{"formula": "BaHf4(PO4)6", "sg": "R-3", "xc": "r²SCAN + spin-orbit coupling", "valence spin splitting [meV]": 0.00, "valence spin splitting coefficient α [eV Å]": 0.00, "conduction spin splitting [meV]": 0.00, "conduction spin splitting coefficient α [eV Å]": 0.00}
{"formula": "NH₄BeF₃", "sg": "P2₁/c, no. 14", "xc": "r²SCAN + spin-orbit coupling", "valence spin splitting [meV]": 0.00, "valence spin splitting coefficient α [eV Å]": 0.00, "conduction spin splitting [meV]": 0.00, "conduction spin splitting coefficient α [eV Å]": 0.00}
{"formula": "C₂₀H₁₆Cl₂N₂O₄Zn₂", "sg": "P-1, no. 2", "xc": "r²SCAN + spin-orbit coupling", "valence spin splitting [meV]": 0.00, "valence spin splitting coefficient α [eV Å]": 0.00, "conduction spin splitting [meV]": 0.00, "conduction spin splitting coefficient α [eV Å]": 0.00}
{"formula": "Tl2GeBr2F2", "sg": "I4/mmm", "xc": "r²SCAN + spin-orbit coupling", "valence spin splitting [meV]": 0.00, "valence spin splitting coefficient α [eV Å]": 0.00, "conduction spin splitting [meV]": 0.00, "conduction spin splitting coefficient α [eV Å]": 0.00}
{"formula": "rubidium sodium magnesium bromide (RbNaMgBr₄)", "sg": "P2₁/m, no. 11", "xc": "r²SCAN + spin-orbit coupling", "valence spin splitting [meV]": 0.00, "valence spin splitting coefficient α [eV Å]": 0.00, "conduction spin splitting [meV]": 0.00, "conduction spin splitting coefficient α [eV Å]": 0.00}
{"formula": "AgScSe₂O₈", "sg": "C2/m, no. 12", "xc": "r²SCAN + spin-orbit coupling", "valence spin splitting [meV]": 0.00, "valence spin splitting coefficient α [eV Å]": 0.00, "conduction spin splitting [meV]": 0.00, "conduction spin splitting coefficient α [eV Å]": 0.00}
{"formula": "InCuSiSe₄", "sg": "I-4, no. 82", "xc": "r²SCAN + spin-orbit coupling", "valence spin splitting [meV]": 0.00, "valence spin splitting coefficient α [eV Å]": 0.15, "conduction spin splitting [meV]": 0.00}
{"formula": "CeKON", "sg": "R3m, no. 160", "xc": "r²SCAN + spin-orbit coupling", "valence spin splitting [meV]": 44, "valence spin splitting coefficient α [eV Å]": 0.28, "conduction spin splitting [meV]": 3}
{"formula": "cesium rubidium bromide (Cs₄RbBr₅)", "sg": "Immm, no. 71", "xc": "r²SCAN + spin-orbit coupling", "valence spin splitting [meV]": 0.00, "valence spin splitting coefficient α [eV Å]": 0.00, "conduction spin splitting [meV]": 0.00, "conduction spin splitting coefficient α [eV Å]": 0.00}
{"formula": "RbK2AlSb2", "sg": "Ibam", "xc": "r²SCAN + spin-orbit coupling", "valence spin splitting [meV]": 0.00, "valence spin splitting coefficient α [eV Å]": 0.00, "conduction spin splitting [meV]": 0.00, "conduction spin splitting coefficient α [eV Å]": 0.00}
{"formula": "CeHgV2O8", "sg": "I-4m2", "xc": "r²SCAN + spin-orbit coupling", "valence spin splitting [meV]": 98, "conduction spin splitting [meV]": 21}
{"formula": "rubidium potassium hydride (Rb₅K₃H₈)", "sg": "R-3m, no. 166", "xc": "r²SCAN + spin-orbit coupling", "valence spin splitting [meV]": 0.00, "valence spin splitting coefficient α [eV Å]": 0.00, "conduction spin splitting [meV]": 0.00, "conduction spin splitting coefficient α [eV Å]": 0.00}
{"formula": "AuK₅O₂Te", "sg": "P4/mmm, no. 123", "xc": "r²SCAN + spin-orbit coupling", "valence spin splitting [meV]": 0.00, "valence spin splitting coefficient α [eV Å]": 0.00, "conduction spin splitting [meV]": 0.00, "conduction spin splitting coefficient α [eV Å]": 0.00}
{"formula": "orthorhombic perovskite TiMgO₃", "xc": "r²SCAN + spin-orbit coupling", "valence spin splitting [meV]": 0.00, "valence spin splitting coefficient α [eV Å]": 0.00, "conduction spin splitting [meV]": 0.00, "conduction spin splitting coefficient α [eV Å]": 0.00}
{"formula": "LuLiOSe", "sg": "P4/nmm, no. 129", "xc": "r²SCAN + spin-orbit coupling", "valence spin splitting [meV]": 0.00, "valence spin splitting coefficient α [eV Å]": 0.00, "conduction spin splitting [meV]": 0.00, "conduction spin splitting coefficient α [eV Å]": 0.00}
{"formula": "silver palladium fluoride (AgPdF₃)", "sg": "P2₁/m, no. 11", "xc": "r²SCAN + spin-orbit coupling", "valence spin splitting [meV]": 0.00, "valence spin splitting coefficient α [eV Å]": 0.00, "conduction spin splitting [meV]": 0.00, "conduction spin splitting coefficient α [eV Å]": 0.00}
{"formula": "PbSe₂O₆", "sg": "P2₁/c, no. 14", "xc": "r²SCAN + spin-orbit coupling", "valence spin splitting [meV]": 0.00, "valence spin splitting coefficient α [eV Å]": 0.00, "conduction spin splitting [meV]": 0.00, "conduction spin splitting coefficient α [eV Å]": 0.00}
{"formula": "Sr₄AsSe₂I", "sg": "P2/m, no. 10", "xc": "r²SCAN + spin-orbit coupling", "valence spin splitting [meV]": 0.00, "valence spin splitting coefficient α [eV Å]": 0.00, "conduction spin splitting [meV]": 0.00, "conduction spin splitting coefficient α [eV Å]": 0.00}
{"formula": "ThB₄O₈", "sg": "C2/c, no. 15", "xc": "r²SCAN + spin-orbit coupling", "valence spin splitting [meV]": 0.00, "valence spin splitting coefficient α [eV Å]": 0.00, "conduction spin splitting [meV]": 0.00, "conduction spin splitting coefficient α [eV Å]": 0.00}
{"formula": "rubidium potassium tin oxide (RbKSnO₃)", "sg": "C2/c, no. 15", "xc": "r²SCAN + spin-orbit coupling", "valence spin splitting [meV]": 0.00, "valence spin splitting coefficient α [eV Å]": 0.00, "conduction spin splitting [meV]": 0.00, "conduction spin splitting coefficient α [eV Å]": 0.00}
{"formula": "Cs5AuP2", "sg": "P63/mmc", "xc": "r²SCAN + spin-orbit coupling", "valence spin splitting [meV]": 0.00, "valence spin splitting coefficient α [eV Å]": 0.00, "conduction spin splitting [meV]": 0.00, "conduction spin splitting coefficient α [eV Å]": 0.00}
{"formula": "CuRbI₂Br₆", "sg": "P-1, no. 2", "xc": "r²SCAN + spin-orbit coupling", "valence spin splitting [meV]": 0.00, "valence spin splitting coefficient α [eV Å]": 0.00, "conduction spin splitting [meV]": 0.00, "conduction spin splitting coefficient α [eV Å]": 0.00}
{"formula": "Rb₃BrF₂", "sg": "Immm, no. 71", "xc": "r²SCAN + spin-orbit coupling", "valence spin splitting [meV]": 0.00, "valence spin splitting coefficient α [eV Å]": 0.00, "conduction spin splitting [meV]": 0.00, "conduction spin splitting coefficient α [eV Å]": 0.00}
{"formula": "potassium silver lead fluoride (K₂Ag₂PbF₆)", "sg": "C2/m, no. 12", "xc": "r²SCAN + spin-orbit coupling", "valence spin splitting [meV]": 0.00, "valence spin splitting coefficient α [eV Å]": 0.00, "conduction spin splitting [meV]": 0.00, "conduction spin splitting coefficient α [eV Å]": 0.00}
{"formula": "AuYSrSe₂S", "sg": "Cmcm, no. 63", "xc": "r²SCAN + spin-orbit coupling", "valence spin splitting [meV]": 0.00, "valence spin splitting coefficient α [eV Å]": 0.00, "conduction spin splitting [meV]": 0.00, "conduction spin splitting coefficient α [eV Å]": 0.00}
{"formula": "Na2PbF6", "sg": "P42/mnm", "xc": "r²SCAN + spin-orbit coupling", "valence spin splitting [meV]": 0.00, "valence spin splitting coefficient α [eV Å]": 0.00, "conduction spin splitting [meV]": 0.00, "conduction spin splitting coefficient α [eV Å]": 0.00}
{"formula": "K2PdBr2Cl2", "sg": "Pmm2", "xc": "r²SCAN + spin-orbit coupling", "valence spin splitting [meV]": 33, "valence spin splitting coefficient α [eV Å]": 0.13, "conduction spin splitting [meV]": 0.00}
{"formula": "barium scandium selenide (BaSc₂Se₄)", "sg": "Pnma, no. 62", "xc": "r²SCAN + spin-orbit coupling", "valence spin splitting [meV]": 0.00, "valence spin splitting coefficient α [eV Å]": 0.00, "conduction spin splitting [meV]": 0.00, "conduction spin splitting coefficient α [eV Å]": 0.00}
{"formula": "yttrium niobium oxide (YNbO₄)", "sg": "C2/m, no. 12", "xc": "r²SCAN + spin-orbit coupling", "valence spin splitting [meV]": 0.00, "valence spin splitting coefficient α [eV Å]": 0.00, "conduction spin splitting [meV]": 0.00, "conduction spin splitting coefficient α [eV Å]": 0.00}
{"formula": "C7H6ClNO4S", "sg": "P-1", "xc": "r²SCAN + spin-orbit coupling", "valence spin splitting [meV]": 0.00, "valence spin splitting coefficient α [eV Å]": 0.00, "conduction spin splitting [meV]": 0.00, "conduction spin splitting coefficient α [eV Å]": 0.00}
{"formula": "strontium silver phosphide (SrAgP)", "sg": "I4₁md, no. 109", "xc": "r²SCAN + spin-orbit coupling", "valence spin splitting [meV]": 24, "conduction spin splitting [meV]": 5, "conduction spin splitting coefficient α [eV Å]": 0.29}
{"formula": "RbBr₂Cl", "sg": "R3m, no. 160", "xc": "r²SCAN + spin-orbit coupling", "valence spin splitting [meV]": 0.00, "conduction spin splitting [meV]": 0.00}